Calculated properties

OH-terminated hexagonal La2O3(0001) at a coverage of 10.0 OH nm⁻², reaction OH* + BuSH → SBu* + H2O (BuSH = butanethiol), 1.20 nm² cell by r2SCAN+rVV10 (remark: the slab has a lower form; the surface has many forms, and lower ones may exist) => interatomic distance across the newly formed La–S bond in the relaxed product 3.50 Å